DFT results

1. CuAu-ordered GaAlN2 (P-4m2), at 3 GPa: WC volume 10.9 Å^3/atom